Calculated properties

We ran r2SCAN on C on Si's site next to Ge on Si's site in 4H-SiC in P63mc (4H polytype, charge 0, Cs symmetry, atom: the defect's C, with 4 C as neighbours) and found that its Einstein frequency along the stiffest axis (all other atoms fixed) is 708 cm⁻¹, its middle principal Einstein frequency of the atom with the rest of the lattice held fixed is 693 cm⁻¹ and its lowest principal Einstein frequency of the atom with the rest of the lattice held fixed is 687 cm⁻¹.
When P on Si's site next to Sn on Si's site in alpha-quartz SiO2 in P3221 (charge +1, C1 symmetry, atom: the defect's P, with 4 O as neighbours) is calculated with HSE06 at r2SCAN's lattice, the Einstein frequency along the stiffest axis (all other atoms fixed) is 787 cm⁻¹.
We ran r2SCAN on interstitial N in β-Si3N4 in P63/m (charge 0, C1 but nearly Cs symmetry, atom: the defect's N, with 1 N and 2 Si as neighbours) and found that its Einstein frequency along the stiffest axis (all other atoms fixed) is 1203 cm⁻¹, its middle principal Einstein frequency of the atom with the rest of the lattice held fixed is 699 cm⁻¹ and its lowest principal Einstein frequency of the atom with the rest of the lattice held fixed is 335 cm⁻¹.
When Fᵢ in monoclinic hafnium(IV) oxide (charge -1, C1 symmetry, atom: the defect's F, with 3 Hf and 6 O as neighbours) is calculated with r2SCAN, the Einstein frequency along the stiffest axis (all other atoms fixed) is 475 cm⁻¹, the middle principal Einstein frequency of the atom with the rest of the lattice held fixed is 399 cm⁻¹ and the lowest principal Einstein frequency of the atom with the rest of the lattice held fixed is 242 cm⁻¹.